First-principles data

Ag7In6 [R-3m], neutral V_In (8-fold site), Ag-rich limit, 26-atom supercell by DFT (r2SCAN) (remark: doubtful) => formation energy 0.51 eV
ZnGaAlSe3Te [P1], neutral Zn-on-Ga antisite, 35-atom cell, from the pure elements by DFT (LDA) (remark: doubtful: it includes the strain energy of another functional's geometry) => formation energy 0.84 eV
SnPt2S2Se4 [Cm], neutral V_Se (site 2 of 4), pure-element reservoirs, 36-atom supercell by HSE06+D3(BJ) (remark: doubtful: it includes the strain energy of another functional's geometry) => formation energy 2.58 eV
V3Pd4 [P6/mmm], neutral Pd-on-V antisite, 28-atom cell, Pd-rich by hybrid DFT (HSE06) (remark: doubtful: it includes the strain energy of another functional's geometry) => formation energy -0.50 eV